According to r²SCAN+SOC, a neutral Mo-on-Hf antisite in HfTiMoSi6 [P2] (36-atom cell, from the pure elements) (remark: doubtful: it includes the strain energy of another functional's geometry) has a formation enthalpy of 0.04 eV. According to r²SCAN+SOC, CaInAs [#129] has a mean density of states in a window of roughly ±0.2 eV centred on E$_F$ of 0.274 states/eV per atom. According to HISS, Hf$_2$N$_2$O [#11] has a theoretical min. direct gap of 3.390 eV. According to HSE06+D3(BJ), the point defect F$_{\mathrm{i}}^{0}$ in Zr$_2$Sn$_3$S$_3$Se$_7$ [#8] (relative to the pure elements, supercell of 30 atoms) (remark: doubtful: it includes the strain energy of another functional's geometry) has a formation enthalpy of -2.60 eV. At the r²SCAN+rVV10 level, In substituting for Ni in B2 NiMn [Pm-3m] (1 in 16) shows a mean density of states in a window of roughly ±0.4 eV centred on E$_F$ of 0.489 states/eV per atom, a spin polarization near the Fermi level of -36.31 % and a largest local magnetic moment (spin contribution) of 3.903 Bohr magnetons. According to PBEsol, the point defect Bi$_{\mathrm{Ge}}$ in Sr$_2$ZrGeO$_6$ [#225] (substitution level 1/4) (remark: doubtful: the cell's symmetry or starting geometry may have kept it from a lower structure) has a theoretical largest gap near E$_F$ of 1.569 eV and a theoretical E$_{gap}$ (HOMO-LUMO) of 0.000 eV. According to PBEsol, the point defect P$_{\mathrm{Te}}^{0}$ in UPTe [#139] (cell size N$_{atoms}$ = 30) has a mean density of states in a window of roughly ±0.4 eV centred on E$_F$ of 1.938 states/eV per atom, a spin polarization near the Fermi level of 60.67 %, a total spin moment per cell of 14.22 Bohr magnetons and a largest local magnetic moment (spin contribution) of 1.319 Bohr magnetons. According to HSE06, the point defect Sb$_{\mathrm{As}}$ (site 1 of 2) in B$_5$N$_3$As$_2$ [#8] (substitution level 1/6) has a theoretical largest gap near E$_F$ of 0.430 eV and a theoretical E$_{gap}$ (HOMO-LUMO) of 0.430 eV. At the SOGGA level, PbZnSeTe [#156] shows an electron effective mass m* of 0.23 mₑ. According to PET-MAD-S 1.6 (machine-learned potential), the point defect Au$_{\mathrm{Rh}}$ in RuRhGa$_2$ [#123] (substitution level 1/8) has a substitution energy E$_{sub}$ of 1.20 eV. According to BEEF-vdW, BaIr$_2$Sn$_2$ [#139] (remark: doubtful: it includes the strain energy of another functional's geometry) has a formation energy of -0.37 eV per atom. According to PBEsol, SrAgO2 [C2/m] has a formation energy of -1.57 eV per atom. At the r2SCAN level, the point defect Al$_{\mathrm{Zn}}$ (site 1 of 3) in Mg$_3$Zn$_3$S$_4$Se$_2$ [#8] (11.1% Al-doped) (remark: doubtful) shows a total spin moment per cell of 0.498 Bohr magnetons and a largest local magnetic moment (spin contribution) of 0.044 Bohr magnetons. At the HSE12s level, a (010)-oriented slab of SrNiF$_4$ (ca. 7 Å thick, in the ordered crystal's own setting, outermost F sites occupied by Cl) shows a theoretical bandgap energy of 6.32 eV. At the PET-MAD-S 1.6 (machine-learned potential) level, ordered Zr$_3$Se$_{0.5}$S$_{1.5}$ [#38] shows a formation energy of -1.38 eV per atom. According to M06-SX, Hf$_2$TiGeO$_8$ [#10] has a theoretical largest gap near E$_F$ of 4.416 eV and a theoretical E$_{gap}$ (HOMO-LUMO) of 4.416 eV.